First-principles data

Within PET-MAD-S 1.6 (machine-learned potential), a (100)-oriented surface of Al1 As2 Ga2 N1 (space group I-4m2, no. 119) (5.6 Å film) is found to have a surface energy of 0.78 J/m2.

F_{O} (site 1 of 3) in thortveitite-type Cd2V2O7 (1 in 21) was studied in r2SCAN+rVV10, where its net spin moment of the cell equals 1 μB and its largest spin moment on one atom equals 0.340 μB.

Within r²SCAN, a neutral H interstitial in Pt3ZnO6 (space group Cmmm) (30-atom cell, from the pure elements) is found to have a formation energy of 0.54 eV.

A freestanding sheet of Ge1 S2 Sn1 (space group P2_1/m, no. 11) (1 layer) was studied in r²SCAN (remark: doubtful: it includes the strain energy of another functional's geometry), where its formation energy equals -0.34 eV/atom.

Within LDA, a (001)-oriented surface of C2 Mg1 (space group I4/mmm, no. 139) (8.4 Å film) is found to have an electron affinity of 4.56 eV.

A (100)-oriented surface of beta-Ga2O3 (17.9 Å film) was studied in vdW-DF2, where its ionization energy equals 7.40 eV.

Within r²SCAN, a (10-10)-oriented surface of Al5 W1 (space group P6_322, no. 182) (8.5 Å film) is found to have a computed band gap of 0.00 eV.

A (110)-oriented surface of zinc-blende BN (3.8 Å film) was studied in revTPSS, where its electron affinity equals 5.79 eV. As measured, BN (cubic, F-43m) has an electron affinity of -0.3 eV.